| Formula | Space group | Case | Functional | Remark | Largest spin moment on one atom [μB] |
|---|---|---|---|---|---|
| Ba1 F8 Sn2 V1(110) surface | P1̄ | 10.4 Å film | vdW-DF2 | - | 2.659 |
| CsRbTe | P4/nmm | Sb substituting for Te, 1 in 8 | r2SCAN | doubtful | 0.686 |
| KNiAu3C6N6 | P312 | - | r2SCAN | doubtful: it relaxed to a cell whose proportions differ from the given one's by over 8% | 1.703 |
| C3 Cr1 N1 Ti3 | Cm | - | HISS | - | 2.438 |
| AgCoCl3 | Cmc21 | sheet, 2 layers | r²SCAN+rVV10 | not the ground state | 2.565 |
| mcbirneyite (Cu₃V₂O₈) | - | Ru-for-Cu substitution (5-fold site), 1 in 6 | r2SCAN | - | 0.915 |
| Cr1 Na2 O4 Sc1 | P2/m | - | LDA+U | - | 2.958 |
| Ir1 O6 Po1 Rb1(112̄0) surface | P312 | 5.5 Å film | LDA | - | 0.149 |